Simulation summary

MACE-MPA-0 (machine-learned potential) run on FeCoPt [Imm2], (100) surface plane, slab thickness = 5.3 Å finished: specific surface energy = 2.04 J/m2
PET-OMat-S (machine-learned potential) run on CoNiAl2 [P2_1], (100) surface plane, slab thickness = 13.7 Å finished: specific surface energy = 1.83 J/m2
SevenNet-l3i5 (machine-learned potential) run on BaSrTiO4 [I4mm], (100) surface plane, slab thickness = 7.9 Å finished: specific surface energy = 0.83 J/m2
r2SCAN meta-GGA run on Sc5InN6 [C2/m], (100) surface, 14.3 Å film finished: specific surface energy = 2.93 J/m2